Calculated properties

rev-vdW-DF2 gives an ordered monolayer of the silanetriol C4H12O3Si (O-H* + R-Si(OH)3 → O-Si(OH)2R* + H2O, R = butyl) on hydroxylated α-Al2O3(0001), with 15.3 bridging OH per nm² (5.11 molecules per nm², 1 per cell) (remark: this kind of calculation missed its lab check; the silanes aren't cross-linked) a monolayer thickness d between the uppermost atoms of the uncoated substrate and of the molecules, neglecting H of 7.2 Å.
rev-vdW-DF2 gives an ordered monolayer of the silanetriol C6H8O3Si (O-H* + R-Si(OH)3 → O-Si(OH)2R* + H2O, R = phenyl) on hydroxylated α-cristobalite SiO2(101) with 4.9 OH/nm² as single silanols (4.9 × 10¹⁴ molecules/cm², 2 per cell) (remark: this kind of calculation missed its lab check; the silanes aren't cross-linked; includes a rearrangement of the surface) a monolayer thickness d between the uppermost atoms of the uncoated substrate and of the molecules, neglecting H of 5.7 Å.